Computed values

crystal	symmetry	case	method	remark	result
ScNbN₂	P6₃/mmc	(112̄0) slab, d_slab = 7.6 Å	HISS	doubtful: the k-points may have missed a band edge, or a crossing of bands	E_vac − E_CBM 3.1 eV
Cs₂PdAuO₄	Amm2	neutral native Cs interstitial (Csᵢ), 32-atom supercell	r²SCAN-L	-	average DOS within approximately ±0.4 eV of the Fermi level 0.529 states/eV per atom
Rb₂AsOF₅	I4mm	-	GGA-PBEsol	-	lowest optical phonon frequency at Γ (imaginary shown as negative) 43.47 1/cm
BaAg₂GeS₄	I222	(1 0 0) slab, d_slab = 10.0 Å	HSE	doubtful: a label or description may not fit the structure that was computed	E_vac − E_VBM 5.8 eV
In₄Al₃P₆As	P1	neutral vacant In site (Va_In) (site 1 of 4), pure-element reservoirs, 28-atom supercell	r²SCAN	-	energy of formation 4.8 eV
Cs₂BaSn₂S₄	C2/m	(0 1 0) slab, d_slab = 6.2 Å	r²SCAN	-	surface formation energy 0.3 J m⁻²
Rb₂TiF₅	Immm	-	optB88-vdW	-	calculated VBM–CBM gap 0.0 eV
beta-bismuth orthotantalate	-	Ni atom occupying a Bi lattice site (Ni_Bi) (site 2 of 2), dopant: Ni, 25%	r²SCAN+rVV10	-	total spin moment m_s of the cell 1 Bohr magnetons; highest spin moment of any atom 0.790 Bohr magnetons